Simulation summary

Crystal; Symmetry; System; Functional; Result; observed
KCuNi2O6; Cmcm; (001) surface, slab: large; DFT (r2SCAN); adsorption energy of F by r2SCAN 1.01 eV; -
Zr6N7Te2; #164; -; DFT (r2SCAN); volume 15.5 Å³/atom; -
copper metagermanate; #12; -; r2SCAN+U+rVV10; "density 4.99 g/cm³; energy above competing phases 64 meV/atom"; CuGeO3 (Pmma): density = 5.11 g/cm³
Ca3BiI3; Pm-3m; -; r2SCAN+rVV10; formation energy -1.59 eV/atom; -